According to DFT (PBEsol), the band of the Si-O stretch of OH bonded to Si (mixed with the bend of OH bonded to Si; motion of the slab's own bonds; 5 modes per cell) at the reacting site before the step O-H* + SiH3(NiPr2) → O-SiH3* + HNiPr2 on SiO$_{2}$(101) (α-cristobalite, 4.9 single silanols/nm²) (slab model with a cell area of 1.6 nm²) (remark: such values missed their lab check in r2SCAN+rVV10) has a harmonic vibrational frequency (intensity-weighted average) of 905 cm^-1.